compound & system & method & remark & result \\
\hline
Mo at the coincidence interface of Ir(111) with N-terminated wurtzite AlN(000-1) & one solute atom per 0.77 nm², matched at 4:3 surface cells, rotated by 30°, AlN strained by 1% and 1% & r²SCAN & not checked against measurements; an idealized interface, with no sites tried inside the AlN; the fracture surfaces are metastable; includes a transfer of charge that parted faces wouldn't have & free-surface segregation energy from a substitutional site in bulk Ir (negative if bound) (solute on the AlN fracture surface) -0.19 eV \\
Ag at the Ir(111)/β-Si3N4(0001) coincidence interface & solute coverage 1 atom per 1.60 nm², 25:3 coincidence cell, 30° rotation, Si3N4 strained 3.2% and 3.2% & r²SCAN & not checked against measurements; an idealized interface, with no sites tried inside the Si3N4; the fracture surfaces are metastable & free-surface segregation energy from a substitutional site in bulk Ir (negative if bound) (solute on the Ir fracture surface) -1.47 eV \\
Al at the coincidence interface of Ir(111) with two sheets of graphene & one solute atom per 0.83 nm², matched at 13:16 surface cells, rotated by 13.9°, graphene strained by -0.5% and -0.5% & r2SCAN+rVV10 & not checked against measurements; an idealized interface, with no sites tried inside the graphene & free-surface segregation energy from a substitutional site in bulk Ir (negative if bound) (solute on the graphene fracture surface) 4.17 eV \\
Ag at the coincidence interface of Ir(111) with cubic (3C) SiC(111) terminated by Si & solute coverage 1 atom per 0.77 nm², 4:3 coincidence cell, 30° rotation, SiC strained 1.9% and 1.9% & r²SCAN & not checked against measurements; an idealized interface, with no sites tried inside the SiC; the conductor would break within itself first & free-surface segregation energy from a substitutional site in bulk Ir (negative if bound) (solute on the Ir fracture surface) -1.28 eV \\
Ru at the Σ7 (321)[-111] symmetric tilt grain boundary in fcc Ir & one solute atom per 0.83 nm² & r²SCAN & not checked against measurements & free-surface segregation energy from a substitutional site in bulk Ir (negative if bound) (solute at its most stable site on either fracture surface) -0.08 eV \\
Mg at the coincidence interface of Ir(111) with N-terminated TiN(111) & one solute atom per 1.02 nm², matched at 16:13 surface cells, rotated by 13.9°, TiN strained by 0.8% and 0.8% & r²SCAN & not checked against measurements; an idealized interface, with no sites tried inside the TiN & free-surface segregation energy from a substitutional site in bulk Ir (negative if bound) (solute on the TiN fracture surface) -1.54 eV \\